First-principles data

| Compound | Space group | System | Method | Remark | Softest optical mode frequency at q = 0 (negative if unstable) [cm-1] |
|---|---|---|---|---|---|
| HgK₄As₂ | R-3m, rhombohedral | - | DFT (PBEsol) | - | 36.60 |
| GeTaCSn | Pmm2, orthorhombic | - | PET-OMat-S (machine-learned potential) | doubtful: it relaxed to a cell whose proportions differ from the given one's by over 8% | 34.04 |
| Li4ReO4 | I4/m | - | CHGNet 0.3.0 (machine-learned potential) | doubtful: it relaxed to a cell whose proportions differ from the given one's by over 8% | -29.40 |
| γ-ZrH | - | - | PET-OMat-S (machine-learned potential) | - | 150.3 |
| B₄AlNAs₄ | R3m, rhombohedral | - | SevenNet-0 (machine-learned potential) | - | 66.17 |
| AlB₃N₂P₂ | R3m, rhombohedral | - | MACE-MPA-0 (machine-learned potential) | - | 133.2 |
| δ1-MoN | - | ε_[1-100] = +1%, uniaxial | DFT (PBEsol) | - | 495.0 |
| trigonal Te | P3₁21, trigonal | under uniaxial strain of -4.5% in the [1-100] direction, other dimensions fixed | PBEsol+D4 | - | 74.80 |
| Ni₂PdPt | I-4m2, tetragonal | - | EAM (force field) | - | 140.4 |
| PtSnSe₄ | - | ultrathin sheet, biaxially strained in plane by -1% | PET-MAD-S 1.6 (machine-learned potential) | - | 77.94 |
| PbTiO3 | Pm-3m | at 8 GPa | DFT (PBEsol) | - | -110.2 |
| ordered In₀.₇₅Ga₀.₂₅As | R3m, rhombohedral | (0001)-plane biaxial strain: -0.8% | DFT (PBEsol) | - | 35.08 |